Simulation summary

When an In atom (bonded to 4 O and 2 H; to 5 O without the defect; 1.81 Å from the defect) at an O vacancy holding two H (charge 0; as two H on metals; the missing O was bonded to 3 In and 1 Zn; nearest metals In at 1.8 Å, Zn at 2.0 Å, In at 2.2 Å, In at 2.6 Å and Ga at 3.5 Å) in amorphous InGaZnO4 is calculated with LAK on r2SCAN geometries (remark: such values missed their lab check, which had only other elements; a learned potential made the glass; includes a lasting rearrangement of the glass), the ¹¹⁵In quadrupole coupling C_Q (eQV_zz/h) is 230 MHz.

When one He atom in a-HfO2 (diffusion bottleneck of a single cell, in an Hf4O4 ring, centered 1.38 Å from the closest atom of the guest-free glass, closest contact d(He–O) = 1.94 Å) is calculated with r2SCAN on r2SCAN+rVV10 geometries (remark: not checked against measurements; a learned potential made the glass; bonds of the glass change), the permeation energy barrier ΔE_perm (top of the easiest pathway through the glass, with the free gas as zero) is 2.31 eV and the bottleneck energy of the easiest diffusion path through the glass, relative to the most stable site is 1.85 eV.

We ran HSE06 on N on O's site in amorphous In-Ga oxide (In:Ga = 1:1) (at an O site originally bonded to Ga at 1.90 Å, Ga at 1.92 Å, In at 2.24 Å) (remark: a learned potential made the glass; not checked against measurements, and a related check on crystals missed; a single hole may be bound too weakly; one site in one model; may include the glass's own relaxation; includes a lasting rearrangement of the glass) and found that its (+/0) thermodynamic transition level below the conduction band edge is 0.53 eV and its (+/0) thermodynamic transition level above the valence band edge is 2.11 eV.

We ran a collision-limit estimate on ωB97M-V//PBE0-D3(BJ) on the gas-phase reaction Al(SMe)3 → Al(SMe)2 + SMe (remark: not checked against measurements) and found that its upper-limit estimate of log10(k_∞ / s⁻¹) at T = 200 °C is -21.8, its upper-limit estimate of log10(k_∞ / s⁻¹) at T = 300 °C is -14.5 and its upper-limit estimate of log10(k_∞ / s⁻¹) at T = 400 °C is -9.4.

When the aqueous cleavage of the Si-C bond of Si(OH)2-CH2 in the ring Si(OH)2CH2(SiH2CH2)2 (a cluster model of SiC or SiCO) by F⁻ (microsolvated by 3 extra waters, 1 mol/L etchant, associative route) is calculated with ωB97M-V/SMD//B3LYP-D4 (remark: this method missed its lab check), the ΔG of the reactant complex vs. separated reactants (25 °C) is 24.1 kJ mol⁻¹, the free energy of the Si–F bond-forming transition state TS1 relative to the isolated reactants at 25 °C is 66.6 kJ mol⁻¹, the ΔG(INT) vs. separated reactants (adduct, 25 °C) is 58.2 kJ mol⁻¹, the ΔG(isolated reactants → transition state 2) for Si–C cleavage accompanied by H transfer at 25 °C is 145.1 kJ mol⁻¹ and the ΔG of the product complex vs. separated reactants (25 °C) is -50.8 kJ mol⁻¹.

When the reaction Mo(cht)(CO)3 → Mo(cht)(CO)2* + CO (Mo(cht)(CO)3 = tricarbonyl(cycloheptatriene)molybdenum) at a full inhibitor layer of trimethoxy(propyl)silane (bound by Si(nPr)(OMe)3 + H* → SiC5H13O2* + CH4O; 2.8 per nm²), less one molecule per cell, on OH-terminated amorphous SiO2 (4.1 OH nm⁻²) (1.45 nm² supercell, gas pressure 10 Pa) is calculated with transition-state theory on rev-vdW-DF2//r2SCAN+rVV10 (remark: not checked against measurements; from a constrained structure, not a true saddle; one patch of a glass that a learned potential made; the slab has a lower form; with estimated vibrations), the Arrhenius activation energy at 250 °C, relative to the adsorbed state is 1.55 eV, the log10(k/s⁻¹) from the adsorbed state at 250 °C is -2.1, the log10 of the back-reaction rate constant in s⁻¹ at 250 °C is 10.3 and the log10 of the reactive sticking coefficient at 250 °C is -12.8.

When a surface Mo atom (bonded to O and 10 Mo, and to O of the adsorbate; 1.1 Å below the adsorbate-free surface's top heavy atom) beside intact adsorbed MeOH on 0.5 ML O(3-fold hollow)/Mo(110)-(2×1) (adsorbed at an areal density of 0.89/nm²) is calculated with PBEsol ΔSCF on r2SCAN+rVV10 geometries, the Fermi-referenced Mo 3d5/2 XPS binding energy calibrated to a single measured peak is 228.14 eV and the Mo 3d5/2 core-level shift with respect to the substrate line is 0.24 eV.

When SiGe (F-43m) at 6.25% Pb occupancy of the Ge site (1.5×10²¹ Pb atoms per cm³) (chemically ordered alloy, periodic neutral impurities, r2SCAN lattice of the undoped host, spin-orbit coupling neglected) is calculated with TASK on r2SCAN geometries (remark: the same calculation in HSE06 missed its lab check; other states lie between the host-like edges), the computed doping-induced band gap change between the host-like band edges is -0.109 eV.

When a freestanding NW (wire axis ∥ [100], D = 1.24 nm) of TaAs (tantalum monoarsenide) (space group I4_1md) (24 atoms per unit cell, composition Ta12As12, T = 300 K, transport along the wire axis) is calculated with PBEsol on rescaled r2SCAN geometries (remark: not checked against measurements; partly reconstructed from the ideal cut; its moments gain little, and may vanish with more k-points), the Sharvin conductance is 2.71 G₀, the specific ballistic conductance G_b/A is 0.175 ×10¹⁵ S/m², the area-normalized ballistic conductance relative to bulk is 4.33, the fraction of bulk conductivity at the same constant scattering time is 0.815 and the ratio of majority-spin to total ballistic conductance is 55 %.

We ran HSE06 on a substitutional N impurity at the O site complexed with a substitutional Ti impurity at the Ga site in β-gallia (most stable geometry for each charge state) (remark: not checked against measurements) and found that its relaxation volume ΔV_rel of the 0 charge state is 2.4 Å³, its dE_f/dε for biaxial strain in the (001) plane, tension positive, q = 0 is -49 meV/% and its formation energy change per unit tensile strain under [100] uniaxial stress, defect charge 0 is -17 meV/%.

We ran r2SCAN with HSE06 band edges on Ag at an interstitial site in MgO (magnesium monoxide) (space group Fm-3m) (under the most favourable growth conditions for the dopant, Δμ_Ag = 0 eV relative to the elemental phase) (remark: a lower state may be missing; an unsure finite-size correction; not checked against measurements) and found that its formation energy in the +3 charge state with the Fermi level at the valence band maximum is 5.04 eV and its formation energy in the +2 charge state with the Fermi level at the valence band maximum is 5.49 eV.

When a Ga atom (bonded to 5 O; to 4 O without the defect; 3.86 Å from the defect) at interstitial H (charge -1; as H on metal; nearest metals Zn at 1.7 Å, Zn at 1.7 Å, In at 3.0 Å, In at 3.2 Å and Ga at 3.3 Å) in amorphous In-Ga-Zn oxide (In:Ga:Zn = 3:1:2) is calculated with r2SCAN (remark: such values missed their lab check; a learned potential made the glass; the structure isn't a minimum in HSE06; usually not the lowest form at this charge; includes a lasting rearrangement of the glass), the ⁷¹Ga C_Q is -36.3 MHz and the η (EFG) is 0.19.

When an isolated Zr⁰–Cd⁰ atom pair (lowest state found, E(AB) − E(A) − E(B)) is calculated with scalar-relativistic r2SCAN (remark: not checked against measurements), the two-body interaction energy at 0.7 Å separation is 954.6 eV, the two-body interaction energy at 0.8 Å separation is 567.0 eV, the two-body interaction energy at 0.9 Å separation is 342.9 eV and the two-body interaction energy at 1 Å separation is 214.8 eV.

We ran optB88-vdW//rev-vdW-DF2 on the CH3CH2CH3 adsorbate on the Al/Ni-terminated NiAl(110) facet (remark: the same calculation in rev-vdW-DF2 missed its lab check) and found that its energy of adsorption (negative = exothermic) is -0.35 eV and its ΔE_form (ref. CH4(g) and H2(g)) is 0.99 eV.

We ran PBE0-D3(BJ)/SMD//B3LYP-D4 with 12 explicit outer waters on the aqueous equilibrium [WO2(OH)2(H2O)2] + C2H6O2 ⇌ [WO2(C2H5O2)(OH)(H2O)] + 2 H2O (ligand, in any protonation state: ethylene glycol) (remark: not checked against measurements, and ωB97M-V/SMD's mean absolute error on binding constants is 1.8 log units) and found that its log K_eq at 25 °C is 6.0.

We ran PBE0-D3(BJ) on the gas-phase reaction Ta(NtBu)Me3 → Ta(NtBu)Me2 + Me and found that its reactant Ta-C distance to the leaving group is 2.153 angstrom, its total bond order to the leaving ligand (Wiberg-Mayer analysis) is 0.88, its relaxed force constant of the bond that breaks is 217 N/m, its net Bader charge on the leaving group in the reactant is -0.52 e and its D_e to unrelaxed fragments is 388 kJ mol⁻¹.

When substitutional Al complexed with H at an interstitial site in c-elemental silicon (charge 0, Cs symmetry, atom: the defect's H, with 1 Si and 1 Al as neighbours) is calculated with r2SCAN, the maximum eigenvalue of the atom's 3×3 on-site Hessian block (all other atoms frozen) is 18.3 eV/Å², the intermediate principal value of the onsite force-constant tensor Φ_ii (all other atoms clamped) is 1.81 eV/Å², the lowest eigenvalue of the single-atom Hessian (all other atoms frozen) is 0.44 eV/Å² and the H − D isotopic difference in harmonic zero-point vibrational energy (ZPVE) is 58 meV.

When an isolated He⁰–Pb⁰ atom pair (lowest state found, E(AB) − E(A) − E(B)) is calculated with scalar-relativistic r2SCAN (remark: not checked against measurements), the two-body interaction energy at 0.1 Å separation is 9942.2 eV, the two-body interaction energy at 0.125 Å separation is 6764.0 eV, the two-body interaction energy at 0.15 Å separation is 4807.1 eV, the two-body interaction energy at 0.2 Å separation is 2677.4 eV, the two-body interaction energy at 0.25 Å separation is 1660.1 eV and the two-body interaction energy at 0.3 Å separation is 1104.7 eV.

When rutile TiO2 with 2 Ti replaced by Sc and 1 by Mo in a supercell of 8 formula units (Imm2 symmetry, lowest in energy of the configurations tested, relaxed at zero stress, axes as in ideal rutile (a ≤ b)) is calculated with PBEsol on r2SCAN+rVV10 geometries (remark: not checked against measurements), the mean Born effective charge Z*_aa of Sc is 4.68 e, the site-averaged b-axis Born effective charge of scandium is 4.68 e, the average c-axis Born charge of scandium is 5.06 e, the mean Born effective charge Z*_aa of O is -2.66 e, the site-averaged b-axis Born effective charge of oxygen is -2.66 e and the average c-axis Born charge of oxygen is -3.07 e.

When interstitial H in the subsurface of Si-terminated IrSi(011) (axes b < a < c, 1.3 H atoms/nm², most stable site up to 2.15 Å deep) is calculated with rev-vdW-DF2, the H vib. freq. (fixed host, min. of 3 modes) is 568 1/cm, the second lowest of the three H normal-mode frequencies in a rigid host is 639 1/cm and the frozen-host frequency of the hardest of the three vibrational modes of the hydrogen atom is 920 1/cm.

We ran harmonic transition-state theory on RPBE//rev-vdW-DF2 on the reaction AlH(Cp)* → AlH* + (Cp)* on Al-terminated θ-CuAl2(001) and found that its log10 k_fwd (s⁻¹) at 200 °C is 6.7, its log10 k_fwd (s⁻¹) at 300 °C is 7.6, its log10 k_fwd (s⁻¹) at 400 °C is 8.3 and its log10 k_b (s⁻¹ per site, unit coverages) at 300 °C is 8.8.

We ran transition-state theory on optB88-vdW//r2SCAN+rVV10 on the reaction AlEt3 → AlEt2* + Et* (AlEt3 = triethylaluminium) at a full inhibitor layer of (dimethylamino)trimethylsilane (bound by SiMe3(NMe2) → SiC5H14N* + ½ H2; 1.9 per nm²), less one molecule per cell, on clean Ru(0001) (1.57 nm² supercell, gas pressure 10 Pa) (remark: not checked against measurements; other bonds change too; the product can fall back, so it assumes a further step that takes 1 s; with estimated vibrations) and found that its log₁₀ of the net reaction rate per surface site (s⁻¹) at 150 °C, side reactions ignored is 2.7, its log₁₀ of the net reaction rate per surface site (s⁻¹) at 250 °C, side reactions ignored is 2.2 and its log₁₀ of the net reaction rate per surface site (s⁻¹) at 350 °C, side reactions ignored is 1.8.

When the gas-phase protolysis IrCp(CO)2 + N2H4 → Ir(NH2NH)(CO)2 + CpH is calculated with PW6B95-D3(BJ)//ωB97X-D3(BJ) (remark: the same calculation in ωB97M-V missed its lab check on transition metals' reaction enthalpies), the enthalpy of reaction at 298 K is 91.5 kJ mol⁻¹.

When TiO2:Al (rutile, 2 Al_Ti + 1 V_O in 16 f.u.) (most stable configuration found, (101)-oriented film at 50% of the strain needed to lattice-match RuO2, P1 symmetry, axes of the ideal rutile cell) is calculated with LDA (remark: not checked against measurements; the rutile cell can't hold a distortion that may lower it; for one orientation of the dopants), the lattice constant a is 4.550 angstrom, the b-axis length is 4.483 angstrom, the c lattice parameter is 2.918 angstrom, the V_f.u. is 29.76 Å³ and the max(abs(α − 90°), abs(β − 90°), abs(γ − 90°)) is 1.0 deg.

We ran r2SCAN on r2SCAN+rVV10 geometries on intact adsorbed H2Se on bare Cu(111) (coverage 1.14 per nm²) and found that its WF after adsorption is 4.14 eV.

When the nitrogen-decorated oxygen vacancy close to the a-Al2O3/bixbyite-In2O3(001) interface (in the amorphous Al2O3, 5.2 Å away from interface 1) is calculated with HSE06 (remark: one site in one model; includes a wider rearrangement of the stack; this method missed its lab check), the +3/+2 thermodynamic transition level with respect to the VBM of bixbyite In2O3 is 2.24 eV, the +2/0 thermodynamic transition level with respect to the VBM of bixbyite In2O3 is 2.52 eV and the +2/-1 thermodynamic transition level with respect to the VBM of bixbyite In2O3 is 2.49 eV.

When the decomposition of CH3CC* to CH2CC* and H* on the Sc/Si-terminated (010) surface of ScSi indexed with c < a < b is calculated with harmonic transition-state theory on optB88-vdW//rev-vdW-DF2 (remark: the same calculation in rev-vdW-DF2 missed its lab check on barriers), the log10 k_fwd (s⁻¹) at 200 °C is 4.7, the log10 k_fwd (s⁻¹) at 300 °C is 6.0, the log10 k_fwd (s⁻¹) at 400 °C is 6.9 and the log10 k_b (s⁻¹ per site, unit coverages) at 300 °C is 4.0.

When Ag2CaGe2 (space group I4/mmm) (relaxed using the r2SCAN functional) is calculated with HSE06, the a-axis ρ₀λ figure of merit in the constant-mean-free-path approximation is 18.6 ×10⁻¹⁶ Ω m², the ρ₀λ product along c (constant mean free path approximation) is 12.1 ×10⁻¹⁶ Ω m² and the constant-mean-free-path ρλ (harmonic mean over the three principal axes) is 15.7 ×10⁻¹⁶ Ω m².

We ran r2SCAN-D4//ωB97X-D3(BJ) on the gas-phase dissociation Si(tBu)F2 → SiF2 + tBu (remark: not checked against measurements) and found that its energy required to break the bond at T = 0 K is 1.47 eV.

We ran LDA on magnesium-doped Hf0.5Zr0.5O2, antipolar orthorhombic phase (Pbca), 9.38% of cation sites doped, 4.69% of oxygen sites vacant as compensation (no applied stress, one SQS realization with cell contents Zr15Hf14Mg3O61) (remark: not checked against measurements) and found that its computed band gap (counting any defect levels) is 3.6 eV.

When a layer of adsorbed CO on aluminum-terminated Al3Ta (110) (periodic surface cell of 1.4 square nanometres) is calculated with optB88-vdW//rev-vdW-DF2 (remark: not checked against measurements), the average adsorption energy per adsorbate at a coverage of 12.9 nm⁻² (negative if bound) is -0.67 eV.

When the Al vacancy in wurtzite aluminium nitride (charge -2, spin 1/2, about Cs symmetry, nucleus: Al with 4 N at 1.87 to 1.90 Å, 1.87 Å from the atom with the most spin, mean of 2 alike) is calculated with r2SCAN on HSE06 geometries, the e²qQ/h of ²⁷Al is 3.69 MHz and the spin-up minus spin-down electron count in the atom's Voronoi cell is -0.002 electrons.